{"formula": "baddeleyite-type HfO2", "case": "H interstitial (H(i)), charge -1, no free-carrier scattering, 1e20 defects/cm³, averaged over directions", "xc": "HSE06 (partly with r2SCAN force constants) + T-matrix and Boltzmann transport", "remark": "the same calculation in r2SCAN missed its lab check on dopants that give free carriers; the defect's scattering is probably a little low; the host's anharmonic force constants fit less well than usual", "lattice thermal conductivity at 300 K with defect scattering from force-constant changes only (defect mass neglected) [W/m-K]": 11.4}